Simulation summary

1. second transition state in the aqueous cleavage of the Al-O bond of Al(OH)2(H2O)-OSi(OH)3 (a cluster model of a silicate of Al) by acetic acid, 3 further explicit waters, etchant at 1 mol/L, a path on which the metal first binds the new group; at this point: H transfer: B3LYP-D4/C-PCM interatomic distance r(Al-O) for the bond to the departing group 1.898 angstrom, magnitude of the unstable-mode frequency 588 1/cm
2. first saddle point along the reaction coordinate for Al–O cleavage by HF₂⁻ in water (Al₂O₃ modeled as an AlF₂(H₂O)-OAl(OH)₂(H₂O) cluster), 3 further explicit waters, etchant at 1 mol/L, a path on which the metal first binds the new group; at this point: Al-F forms: B3LYP-D4/C-PCM interatomic distance r(Al-O) for the bond to the departing group 1.870 angstrom, magnitude of the unstable-mode frequency 78 1/cm, length of the partially formed Al-F bond 2.901 angstrom, angle θ between the incipient bond and the bond to the leaving group (LG) 78 degrees
3. gas-phase conversion of AlF₃ to Al(HCOO)F₂ via protonolysis by HCOOH with release of HF: ωB97X-D3(BJ) newly formed Al–O bond distance in product 1 1.89 angstrom, Al–O Mayer bond order in the first product (new bond) 1.31, q_Al (Hirshfeld, product 1) 0.70 e, H-F distance (new bond, second product) 0.93 angstrom, MBO(H–F) for the new bond in the second product 0.97
4. intermediate of the gas-phase ligand exchange Cu(hfac)(vtms) + AlH3 → CuH(vtms) + AlH2(hfac), singlet, with both the old and the new bonds; hfac: hexafluoroacetylacetonate, vtms: vinyltrimethylsilane, SiC5H12: ωB97X-D3(BJ) Al–O distance (bond formed in the reaction) 1.77 angstrom, Mayer bond order (MBO) of the Al–O bond created during the reaction 0.77
5. transition state in the aqueous cleavage of the Al-O bond of AlF2(H2O)-OAl(OH)2(H2O) (a cluster model of Al2O3) by OH⁻, 3 further explicit waters, etchant at 1 mol/L, hydrolysis; at this point: Al-O breaks: B3LYP-D4/C-PCM interatomic distance r(Al-O) for the bond to the departing group 2.658 angstrom, magnitude of the unstable-mode frequency 95 1/cm
6. AlCl₃ + CH₃CH(CH₃)OH → Al(CH₃CH(CH₃)O)Cl₂ + HCl (protonolysis, gas phase): ωB97X-D3(BJ) newly formed Al–O bond distance in product 1 1.67 angstrom, Al–O Mayer bond order in the first product (new bond) 1.27, q_Al (Hirshfeld, product 1) 0.59 e, H-Cl distance (new bond, second product) 1.28 angstrom, MBO(H–Cl) for the new bond in the second product 0.99
7. reactant complex of the gas-phase reaction Al(CH3CH(CH3)O)(CH3)2 + Si(OH)(NH2)3 → Al(OSi(NH2)3)(CH3)2 + CH3CH(CH3)OH, singlet; second reactant: a molecular model of a silanol on nitride; surface modeled: silicon nitride: ωB97X-D3(BJ) d(Al–O) for the bond broken by the reaction 1.77 angstrom, Al-O Mayer bond order (bond broken by the reaction) 0.86, d(H–O) for the bond broken by the reaction 0.99 angstrom, H-O Mayer bond order (bond broken by the reaction) 0.86, Al–O distance (bond formed in the reaction) 3.44 angstrom, Mayer bond order (MBO) of the Al–O bond created during the reaction 0.00
8. first transition state (TS1) along the pathway by which NH₃ breaks the Al–O bond of Al(OH)₂(H₂O)-OAl(OH)₂(H₂O) (a cluster representing Al₂O₃) in water, 3 further explicit waters, etchant at 1 mol/L, a path on which the metal first binds the new group; at this point: Al-N forms: B3LYP-D4/C-PCM interatomic distance r(Al-O) for the bond to the departing group 1.813 angstrom, magnitude of the unstable-mode frequency 160 1/cm, length of the partially formed Al-N bond 2.844 angstrom, angle θ between the incipient bond and the bond to the leaving group (LG) 71 degrees